DFT results

1. C (space group C2/m, monoclinic): HSE06 hybrid DFT shortest interatomic distance involving C 1.515 angstrom